Crystal	Symmetry	Theory	Result
NbAu8	I4/mmm, No. 139	PET-OMAD-S (machine-learned potential)	stiffness matrix element C44 37.99 GPa; highest Gamma-point phonon wavenumber of the calculated cell 160.7 cm^-1; Poisson's ratio ν_H in the Hill approximation 0.434; longitudinal sound velocity v_l (polycrystalline) 3.295 km s⁻¹; aggregate shear-wave velocity V_S 1.125 km s⁻¹; Debye temperature from elastic wave velocities 148.1 K
YRuZn2	I4/mmm, No. 139	PET-OMat-S (machine-learned potential)	stiffness matrix element C44 50.28 GPa; Poisson's ratio ν_H in the Hill approximation 0.361; longitudinal sound velocity v_l (polycrystalline) 4.360 km s⁻¹; aggregate shear-wave velocity V_S 2.034 km s⁻¹; Debye temperature from elastic wave velocities 264.2 K